[optPBE-vdW] BaIrO₃ in C2/c, Br_O (site 5 of 5), substitution level 1/18: DOS near E_F (about ±0.4 eV) = 0.569 states/eV per atom
[BEEF-vdW] Mo₂Ir₃Rh₃ in P6̄m2, V_Mo[0] (site 2 of 2), simulation box of 24 atoms: DOS near E_F (about ±0.4 eV) = 0.745 states/eV per atom
[LDA] ordered In₀.₅Al₀.₂₅Ga₀.₂₅S₀.₇₅Se₀.₂₅, two-dimensional structure (remark: doubtful: it includes the strain energy of another functional's geometry): formation enthalpy = -0.64 eV atom⁻¹
[r2SCAN] Ba4Zn2AsP3 in P1 (remark: doubtful: it includes the strain energy of another functional's geometry): formation enthalpy = -1.08 eV atom⁻¹
[PBEsol] HfZr₂C₃ in I4/mmm, (001) slab, film thickness 13.9 Å: DOS near E_F (about ±0.2 eV) = 0.131 states/eV per atom
[HSE06] VPd3 in P63/mmc, (0001) surface, 4.4 Å film: net magnetic moment μ = 0.54 μB/atom
[r2SCAN] ZrTi₂TaN₄ in P2/m, C_N (next to 2 Ta, 3 Ti and 1 Zr), substitution level 1/16: DOS near E_F (about ±0.4 eV) = 0.377 states/eV per atom
[r2SCAN] Zr3RuZn2 in P-3m1, Au substituting for Zn, 1 in 12: lattice parameter a = 4.662 Å, c-axis length = 5.780 Å, average distance from the dopant site to its 14 nearest neighbors = 3.085 Å, relative change in volume per atom = 0.589 %